According to one-shot HSE06 on r2SCAN+rVV10 orbitals and geometries, a T-phase (P42/nmc) Hf$_{0.5}$Zr$_{0.5}$O$_{2}$ (101) film with 6 layers of metal ions and vacuum on both sides (indexed on a 3.6 × 3.6 × 5.2 Å cell, Hf and Zr in alternate planes, with 2 H2O taken up on each face, doped with 1 La for Hf and 1 interstitial H per 45 Å² cell, dopants in the middle layers) (remark: not checked against measurements) has a solution energy (taking up hexagonal La2O3 and H2O and giving off monoclinic HfO2) of -0.108 eV per La.

At the LDA on r2SCAN+rVV10 geometries level, an unsupported 6-cation-layer (010) slab cleaved from ferroelectric o-HfO$_{2}$ (Pca21) (polar axis c, 2×1 cell, bare, doped with 1 La for Hf and 1 interstitial H per 53 Å² cell, dopants in the second cation layer at the face with the higher vacuum level before doping) (remark: not checked against measurements) shows a solution energy (taking up hexagonal La2O3 and H2O and giving off monoclinic HfO2) of -1.257 eV per La and a change on doping in the vacuum-level step (face with the higher vacuum level before doping minus face with the lower vacuum level before doping) of -0.02 eV.